Calculations on C adatom on Rh(111) precovered with 13.9 O atoms per nm² (1.01 nm² cell) with rev-vdW-DF2 (remark: an adsorbed atom has sunk below the surface) yield a d_min(C–Rh), adsorbate C to surface Rh of 1.96 Å.